Computed values

1. boron nitride (F-43m), defect pair of a substitutional O impurity at the N site and a substitutional Si impurity at the B site (O_{N}–Si_{B}), charge +1, spin 1/2, about Cs symmetry, nucleus: B with 4 N at 1.53 to 1.57 Å, 2.51 Å from the atom with the most spin, mean of 2 alike: DFT-HSE06 (remark: this charge is never the stable one; in a test radical the isotropic part was over 25% off the all-electron value) A(¹¹B) principal value (smallest in magnitude) 9.91 MHz, boron-11 HFC principal value (second largest in magnitude) 10.9 MHz, principal ¹¹B hyperfine coupling constant with the largest absolute value 13.3 MHz, core polarisation term of the ¹¹B isotropic HFCC 0.00 MHz